Computed values

Compound	Symmetry	System	expt.	Method	Remark	Result
NiPd2PtSi4	Pm	-0.75% (001) biaxial strain	-	DFT-PBE	-	lattice parameter a 5.478 angstrom; lattice constant b 3.477 angstrom; c 6.034 angstrom; density 8.366 g/cm^3; mean NN distance 2.393 angstrom; shortest Ni–neighbor distance in the first coordination shell 2.358 angstrom
Mo6Ta	Fmmm	+3% axial strain in the [010] direction	-	DFT-PBE	-	d_max from Mo to its first coordination shell 3.258 angstrom; strain averaged over the two transverse directions -0.873 %
RuMo	P4/mmm	-	-	revPBE+SOC	-	DOS near EF (about ±0.2 eV) 1.091 states/eV per atom; average Fermi velocity 5.838 10⁵ m/s
Ni2TiSb	P63/mmc	-	-	SevenNet-0 (machine-learned potential)	-	volume per atom 15.0 Å3/atom
Ga3AlAs4	Amm2	at 2 GPa	Ga0.75Al0.25As (alloy, F-43m): band gap = 1.81 eV (film, 300 K, direct, reflectivity)	HSE03	-	theoretical bandgap energy 1.30 eV
AlGaPAs	R3m	+1% (11-20) biaxial strain	-	DFT-PBEsol	-	total energy per atom referenced to zero strain 2.116 meV per atom; avg. in-plane stress (+ = tension) 1.626 GPa
InGa2PAs2	P3m1	+3% uniaxial strain along [11-20], other dimensions held	-	DFT-HSE06	doubtful: the step to a band edge, which was taken from another method's bands, may not hold here	theoretical bandgap energy 0.21 eV
Pd	Fm-3m	-2% (001) biaxial strain	-	PW91	-	DOS near EF (about ±0.2 eV) 2.154 states/eV per atom; average Fermi velocity 2.804 10⁵ m/s; total energy per atom referenced to zero strain 5.085 meV per atom; avg. in-plane stress (+ = tension) -2.915 GPa
Al2Sn	Immm	+1.6% (010) biaxial strain	-	r2SCAN+D3(BJ)	-	DOS near EF (about ±0.2 eV) 0.438 states/eV per atom; average Fermi velocity 14.65 10⁵ m/s
Li3PSeS3	Aem2	-	-	MACE-MPA-0+D3(BJ) (machine-learned potential)	-	bulk modulus K 36 GPa
InY3N4	Pm-3m	-	-	DFT-HSE06	-	theoretical smallest direct gap 0.694 eV
InGaZnO4	R3m	+0.75% biaxial strain in the (0001) plane	unstrained InGaZnO4 (amorphous): electron mass = 0.34 m_e	DFT-r2SCAN	-	CBM effective mass 0.22 m_0